DFT (r2SCAN) gives the CuV2O6 (201) surface (P2_1/c, #14) an ionization potential (IP) of 8.41 eV.

DFT (r2SCAN) predicts that the LaScCCl2 (001) surface (P2_1/m, #11) has an ionization potential (IP) of 5.90 eV.

r2SCAN+rVV10 gives GaSb5 (R3m) (no spin) an average volume per atom of 30.6 Å3/atom.

DFT (r2SCAN) predicts that Th16Au15In16 (I-43m, #217) has a G-modulus of 36 GPa and an elastic modulus of 97 GPa.